Calculated properties

Formula; Case; Functional; Remark; Enthalpy at 298 K relative to the separated reactants [kJ/mol]
intermediate in the gas-phase ligand-exchange reaction Hf(CH₃O)₂(CH₃)₂ + Al(CH₃)₃ → Hf(CH₃O)(CH₃)₃ + Al(CH₃O)(CH₃)₂; 2S+1 = 1, both reactant-side and product-side bonds present; ωB97M-V//ωB97X-D3(BJ); not checked against measurements; -108.7
gas-phase encounter complex of Si(CH₃)₃(OCH₃) and SiCl(OSiH₃)₃ leading to SiCl(CH₃)₃ and Si(OCH₃)(OSiH₃)₃; "singlet; second reactant: a molecular model of a chloride; surface modeled: silica"; PBE0-D3(BJ)//ωB97X-D3(BJ); not checked against measurements; -29.5